First-principles data

DFT-HSE06 gives B₂BaO₇Sb₂ (space group R32) a computed minimum direct band gap of 4.14 eV and a computed Eg^SOC of 3.57 eV. DFT-HSE06 gives CuRbSe₄ (space group P2₁2₁2₁) a computed minimum direct band gap of 1.91 eV and a computed Eg^SOC of 1.88 eV. r2SCAN0 gives double perovskite Cs₂F₆InNa a computed minimum direct band gap of 9.30 eV, a ρ_calc of 4.96 g/cc and an energy above the convex hull of competing phases of -41 meV per atom. Experimentally, Cs2F6InNa (Fm-3m) has a density of 4.87 g/cm³ (K2NaCrF6 type, X-ray density). DFT-HSE06 gives Bi₂O₉Sn₃ (space group P6₃/m) a computed minimum direct band gap of 3.98 eV, a computed Eg^SOC of 3.95 eV, a ρ_calc of 5.89 g/cc and an energy above the convex hull of competing phases of 225 meV per atom. DFT-HSE06 gives Cu₃O₈V₂ (space group P-1) a computed minimum direct band gap of 3.48 eV, a ρ_calc of 4.20 g/cc and an energy above the convex hull of competing phases of 6 meV per atom. Experimentally, it has a density of 4.5 g/cm³ (mcbirneyite, calculated from X-ray cell). DFT-HSE06 predicts that CaI₃In (space group Cmcm) has a computed minimum direct band gap of 3.68 eV. DFT-HSE06 gives Ca₅Sb₂Te₂ (space group Cmce) a computed minimum direct band gap of 1.26 eV and a computed Eg^SOC of 1.07 eV. DFT-HSE06 predicts that Ag₂HgS₄Si (space group Pmn2₁) has a computed minimum direct band gap of 1.68 eV and a computed Eg^SOC of 1.68 eV.